Simulation summary

crystal & symmetry & case & theory & remark & result \\
\hline
Fe on Si's site near the interface of pseudomorphic Si0.75Ge0.25 on Si(001) & - & in Si0.75Ge0.25, 2.1 Å from interface 1, bonded to 4 Si atoms & HSE06 & one site in one model & vertical level above valence band of Si0.75Ge0.25 (charge -2 to -1) 0.84 eV; relaxation energy after the vertical transition (charge -2 to -1) 0.04 eV; mass-weighted displacement ΔQ between the charge states (-1/-2) 0.6 amu^½ Å \\
gas-phase dissociative ionization e⁻ + SiF(NMe2)3 → SiF(NMe2)2 + NMe2⁺ (rearranged) + 2 e⁻ & - & - & r²SCAN-D4//ωB97X-D3(BJ) & not checked against measurements & thermochemical threshold energy at 0 K 9.95 eV \\
wurtzite AlN co-doped with 25% Mg and 25% Hf on the cation sublattice, with the dopants filling adjacent basal planes one after another & - & Al24Mg12Hf12N48 supercell, zero stress, monodomain & PBEsol & the same calculation in r2SCAN+rVV10 missed its lab check & piezoelectric constant d33 12.5 pm/V; piezoelectric constant d31 -5.3 pm/V; piezoelectric constant d15 -6.7 pm/V; piezoelectric constant d33,f of a clamped film (along c) 6.95 pm/V \\
intergranular diffusion of As along the Σ5 (310)[001] symmetrical tilt boundary in fcc Rh & - & - & r²SCAN & this method missed its lab check & segregation energy from its most stable site in bulk Rh (negative if bound) -1.04 eV \\
amorphous multicomponent oxide with In, Ga and Zn cations in a mole ratio of 3:2:1 & - & O atom (bonded to 3 In; 2.99 Å from the defect) at an O vacancy (charge +2; the missing O was bonded to 4 In; nearest metals In at 2.3 Å, In at 2.5 Å, In at 2.6 Å, In at 2.9 Å and In at 3.2 Å) & r²SCAN & not checked against measurements; a learned potential made the glass; without the cell's charged background, about 0.2 eV higher per unit of positive charge; with the core hole its sign may differ & initial-state O 1s binding-energy shift (relative to its element's mean in the defect-free film) -0.19 eV; initial-state O 1s binding-energy shift (relative to the same atom without the defect) 0.21 eV \\
low-cristobalite SiO2(101) with 4.9 single silanol groups per square nanometre & - & reaction O-InMe2* → O-In(CH2)* + CH4 (hydrogen transfer between ligands; following O-H* + InMe3 → O-InMe2* + CH4; the grafted In is bonded to one O and one OH of the surface), 1.63 nm² simulation cell & HSE06-D3(BJ)//r²SCAN+rVV10 & not checked against measurements & reaction energy (to the separated products, at the best site found) 2.59 eV \\
diffusion of the Ti self-interstitial along the coincidence interface of C54 TiSi2(001) with N-terminated wurtzite AlN(000-1) & - & lattice-matched with 4:9 surface cells at a relative rotation of 0.1°, AlN lattice strained 2.5% and 1.9%, lattice parameters ordered a < b < c & r²SCAN & this method missed its lab check; an idealized interface; the defect's lowest form includes an antisite, and might come apart & segregation energy from the same defect in bulk TiSi2 (negative if bound) -3.16 eV \\
hydroxylated monoclinic HfO2(001), with 7.6 bridging OH per nm², then modified (OH replaced by Cl: 1.9 per nm²) & - & recoil ejection of HfCl from the surface, outward normal recoil of the entire HfCl group, E = 20.37 eV (5 Hf-O bonds to the substrate, Hf depth 2.25 Å from the topmost atom), 1.06 nm² lateral cell, 0 K, 1 trajectory, ejected fragment = kicked atoms + ligands carried along − any that split off & r²SCAN molecular dynamics & may be off, as the trajectory didn't conserve energy well & greatest force pulling the departing fragment back 6.76 eV/Å; rise of the departing fragment at the greatest force 1.13 Å \\
HOCl + SiH(GeH3)3 → HCl + Si(OH)(GeH3)3 (in water) & - & purely implicit solvation in pure water, undissociated molecules at 1 M & ωB97M-V/SMD//B3LYP-D4 & checked against only a few measurements & Gibbs energy of reaction at 25 °C -312.0 kJ/mol; electronic energy of reaction -317.3 kJ/mol \\
dissociation of adsorbed Mo(C6H6) into adsorbed Mo and adsorbed C6H6 on the Si-terminated Mo5Si3(110) surface & - & - & optB88-vdW//rev-vdW-DF2 & the same calculation in rev-vdW-DF2 missed its lab check; only an estimate, as no saddle converged; the top lies below the separated reactants or products & activation barrier from the adsorbed reactant 2.36 eV \\
free-standing (111) slab of polar orthorhombic (Pca21) HfO2 with 6 cation layers & - & c polar, 90 Å² 1×2 cell, 2 × (OH⁻ on the P+ surface, H⁺ on the P− surface), 2 Al replacing Hf in the outermost cation layer at P−, 1 oxygen vacancy per cell & LDA on r²SCAN+rVV10 geometries & not checked against measurements; includes a lasting rearrangement of the host & solution energy (taking up corundum and giving off monoclinic HfO2) 0.561 eV per Al \\
alpha-alumina & R-3c & Ca–vacancy complex (CaAl–VO), charge -1, atom: O with 3 Al at 1.79 to 1.91 Å and 1 Ca at 2.10 Å, 2.1 Å from the defect & PBEsol ΔSCF on r²SCAN geometries & such values missed their lab check & core-level O 1s binding-energy shift (relative to the perfect crystal) -1.07 eV \\
Ru (ruthenium) & P6_3/mmc & decohesion at a (0001) layer of palladium atoms substituting for ruthenium, Pd coverage 3.95 atoms nm⁻² or 1 per 4 primitive 1×1 cells, no net cell charge, cleavage through a 2.13 Å interlayer gap & r²SCAN+rVV10 on r²SCAN geometries & not checked against measurements & change in the rigid work of separation per Pd atom (from the pure crystal's) -0.97 eV; peak traction (in rigid separation, estimated at r2SCAN's peak opening) 38.7 GPa; relative change in the peak traction (from the pure crystal's, estimated at r2SCAN's peak opening) -8.0 % \\
formation of Co(PF3)4* and H* from CoH(PF3)4* on the Co/Si-terminated CoSi(100) slab with I preadsorbed at an areal density of 3.8 nm⁻² & - & periodic surface cell of 1.56 square nanometres & harmonic transition-state theory on r²SCAN+rVV10//rev-vdW-DF2 & the same calculation in rev-vdW-DF2 missed its lab check on clean surfaces' barriers; the search may have missed a lower arrangement of the layer; the slab's lower magnetic state isn't used; may be too fast, as any rise to the separated fragments isn't counted & log10 of the forward rate constant in s⁻¹ (200 °C) 4.6; log10 of the forward rate constant in s⁻¹ (300 °C) 6.0; log10 of the forward rate constant in s⁻¹ (400 °C) 6.9 \\
Ge–Si oxidation by ClO⁻(aq) in SiGe modeled as the Ge(OH)3-SiH3 cluster & - & reactants plus 3 explicit H2O, etchant conc. 1 M, multistep oxidative route & ωB97M-V/SMD//B3LYP-D4 & this method missed its lab check; only the oxidant's O transfer was searched, and its Cl transfer may be much faster; ωB97M-V's barriers for Ge and SiGe are far above those from measured etch rates & gas-phase electronic part of the Gibbs energy barrier at 25 °C -140.5 kJ/mol; continuum solvation part of the Gibbs energy barrier at 25 °C 95.4 kJ/mol; zero-point part of the Gibbs energy barrier at 25 °C 15.7 kJ/mol; thermal enthalpy part of the Gibbs energy barrier at 25 °C -5.4 kJ/mol; entropic (-TΔS) part of the Gibbs energy barrier at 25 °C 67.0 kJ/mol \\
single Ni adatom on 2% biaxially tensile-strained freestanding monolayer 2H-MoS2 & - & - & rev-vdW-DF2 & not checked against measurements & binding energy of the free neutral atom to the sheet (positive if bound) 3.50 eV \\